At the PBEsol level, a neutral vacant B site (9-fold site) in ScRuB [P31m, No. 157] (27-atom cell, from the pure elements) shows a defect formation enthalpy ΔH_f of 0.9 eV.
According to SevenNet-0 (machine-learned potential), neutral antisite Pd on the Pt sublattice in PdPtSTe [Pmm2, No. 25] (32-atom cell, from the pure elements) has a defect formation enthalpy ΔH_f of -0.2 eV.
According to r2SCAN, a neutral vacant Mg site in LiNbO3-type MgSiO₃ (40-atom cell, from the pure elements) has a defect formation enthalpy ΔH_f of 8.9 eV.
According to SevenNet-l3i5 (machine-learned potential), a neutral vacant O site (next to 2 Ta) in TaNbO₅ [Pm, No. 6] (28-atom cell, from the pure elements) has a defect formation enthalpy ΔH_f of 4.7 eV.